Computed values

[rev-vdW-DF2] breakup of surface-bound SiBrI2 into surface-bound SiI2 and Br fragments on (021)-oriented, Si-terminated C49 TiSi2 (crystal axes chosen so that a < c < b) (remark: the surface itself rearranges): Br-Si distance in the transition state (breaking bond) = 2.63 Å, magnitude of the transition state's imaginary frequency (rigid slab) = 77 cm-1, net Bader charge on the adsorbate in the transition state = -0.95 e, zero-point correction to the forward barrier = -0.03 eV